When the reaction C2H5* → H* + C2H4(g) (β-hydride elimination; the group's β H atom goes to the As atom that bore the alkyl) at the two atoms of one dimer (As-C2H5 and bare As) on otherwise clean AlAs(001)-c(4×4)β (the dimer is the middle one of its block, 1.28 nm² cell) is calculated with RPBE//r²SCAN+rVV10 (remark: not checked against measurements; other bonds change too; the surface rearranged as it relaxed), the barrier height with respect to the start of the path is 1.55 eV and the activation energy of the reverse reaction starting from the adsorbed products is 0.52 eV.
When W_{Ti} in tetragonal SrTiO3 (charge +1, spin 1/2, about C1 symmetry, nucleus: Ti with 6 O at 1.88 to 2.03 Å, 3.95 Å from the atom with the most spin) is calculated with PBEsol on HSE06 geometries (remark: not checked against measurements; some of the distortion may be the host's own), the e²qQ/h of ⁴⁷Ti is -2.95 MHz.
When interstitial Na at the core of the 90° Shockley partial dislocation with C core atoms in SiC (space group F-43m) (Burgers vector 1/6⟨112⟩, line along ⟨110⟩, glide plane (111), core structure: glide set, with the double-period reconstruction, one defect per 12.3 Å of line) is calculated with DFT (r2SCAN) (remark: not checked against measurements), the (+1/0) transition level above the bulk valence band maximum for the defect at the dislocation core is 1.56 eV.
When an O atom (neighbours Ga at 1.90 Å (which has 4 O), Ga at 1.90 Å (4 O), Ga at 1.98 Å (5 O)) in amorphous Ga2O3 (defect-free, quenched sample 8, 1 eV broadening, energy scale calibrated to ZnO's measured peak) is calculated with r²SCAN with a full core hole (remark: such values missed their lab check; a learned potential made the glass), the oxygen K-edge XAS onset (0.25 Mb cross-section threshold) is 533.03 eV, the normalized first moment of the O K-edge XAS spectrum over 528–548 eV is 538.90 eV, the energy of the 1st of 3 peaks in the oxygen K-edge X-ray absorption spectrum is 534.8 eV, the energy of the 2nd of 3 maxima in the oxygen K-edge X-ray absorption spectrum is 538.4 eV and the O K-edge XAS peak energy E_peak (3rd of 3) is 547.1 eV.